Computed values

rev-vdW-DF2//r2SCAN+rVV10 run on α-Al2O3(0001) slab with a fluorinated surface holding 15.3 F per nm², ligand transfer F* + SiCl4 → Cl* + SiFCl3, which hands Cl to a top Al atom (originally bonded to 3 O and 3 F), cell area 1.37 nm² (remark: not checked against measurements; a surface atom is also pulled from its site) finished: energy of the adsorbed products relative to the separated reactants, before desorption = 1.67 eV